First-principles data

Cu [Fm-3m], Ti-S pair (Ti on Cu's site and S on Cu's site), 108-site supercell, 3.35 Å apart, on lattice sites 3.57 Å apart, sharing 4 host neighbours
functional: r²SCAN
relaxation volume difference ΔΩ_rel (pair minus sum of isolated defects): 0.5 Å³
maximum displacement d_max of the host atoms: 0.08 angstrom
net Bader charge of titanium: 1.37 e
shortest titanium-copper distance: 2.56 angstrom
Ti off-site displacement: 0.02 angstrom
net Bader charge of sulfur: -0.74 e